Computed values

r2SCAN+rVV10 run on shorted metal-ferroelectric-metal structure of Pca2_1 Hf0.5Zr0.5O2(001) with W(110) as top and bottom electrodes, 8 cation planes thick, ordered alloy, bcc W strained to fit the film, abrupt single-domain model, polarization counted from cubic fluorite, with W in place of all the outermost cations and 1 O added for each outermost cation at its top interface (remark: not checked against measurements; such voltages were far off in lab checks, mostly with the wrong sign) finished: Vbi at D = 0 (top electron barrier minus bottom) = 0.24 V
RPBE on r2SCAN+rVV10 geometries run on (001)-oriented polar orthorhombic Hf0.5Zr0.5O2 (space group Pca2_1) between short-circuited titanium-terminated TiN(111) electrodes, 8 cation planes thick, ordered alloy, rock-salt TiN strained to fit the film, abrupt single-domain model, polarization counted from cubic fluorite, with Y in place of all the outermost cations and 1/2 O removed for each outermost cation at its top interface (remark: not checked against measurements; such voltages were far off in lab checks, mostly with the wrong sign) finished: Vbi at D = 0 (top electron barrier minus bottom) = 0.69 V
LDA on r2SCAN+rVV10 geometries run on a shorted capacitor of wurtzite Al0.67Sc0.33N (0001) between Mo(110) electrodes, 8 cation planes thick, ordered alloy with zigzag chains of the rarer cation, bcc Mo strained to fit the film, single domain, with Si in place of all the outermost cations at its top interface (remark: not checked against measurements; an interface reacted; such voltages were far off in lab checks, mostly with the wrong sign) finished: Vbi at D = 0 (top electron barrier minus bottom) = 0.17 V